{"compound": "Na4SiGeO6", "space_group": "Cm", "method": "PBEsol", "remark": "doubtful: it includes the strain energy of another functional's geometry", "ΔHf [eV per atom]": -2.11}
{"compound": "Nb8Ni2SiSn", "space_group": "P422", "method": "BLYP", "atomic volume [Å3/atom]": 17.9}
{"compound": "GeN4Si2(010) surface", "space_group": "P21/m", "system": "d_slab = 7.4 Å", "method": "PBE", "ionization potential (IP) [eV]": 5.84}
{"compound": "ordered Mg0.5Zn0.5O", "space_group": "P4/mmm", "method": "PBE0", "remark": "doubtful: it includes the strain energy of another functional's geometry", "ΔE_mix vs. Fm-3m MgO and Fm-3m ZnO [meV/atom]": -4.261}
{"compound": "Hf2S3Se3Zr", "space_group": "P3m1", "system": "neutral Hf antisite on the Zr site, relative to the pure elements, supercell of 36 atoms", "method": "PBE+D3(BJ)", "ΔEf [eV]": -0.04}
{"compound": "MoS4Ta", "space_group": "Pm", "system": "2D form, 1 ML", "method": "LDA", "remark": "doubtful: it includes the strain energy of another functional's geometry", "ΔHf [eV per atom]": -1.11}
{"compound": "TaNbN", "space_group": "P31m", "method": "PET-MAD-S 1.6 (machine-learned potential)", "B0 [GPa]": 229}
{"compound": "ordered InTe0.5Se0.5", "space_group": "Pmn21", "system": "2D form, 2-layer", "method": "r2SCAN+D3(BJ)", "harmonic average of the effective mass of holes over crystal directions [mₑ]": 2.376}
{"compound": "ordered Na0.25Li1.75O", "space_group": "P-43m", "system": "Cd incorporated on the Na sublattice, 1/4 substitution", "method": "PBE", "total magnetization of the cell [μ_B]": 0.998, "maximum spin magnetic moment on a single atom [μ_B]": 0.172}
{"compound": "GeN2OSi(010) surface", "space_group": "Cc", "system": "d_slab = 8.5 Å", "method": "PBEsol", "electron affinity χ [eV]": 4.25}
{"compound": "monoclinic HNaO(010) surface", "system": "d_slab = 11.8 Å", "method": "r2SCAN", "calculated electronic band gap [eV]": 3.24}
{"compound": "NbO6Sr2Ti", "space_group": "P4/mmm", "system": "neutral vacancy on the O sublattice (next to 2 Ti), 30-atom host supercell", "method": "LAK", "average DOS within approximately ±0.4 eV of the Fermi level [states/eV per atom]": 0.288}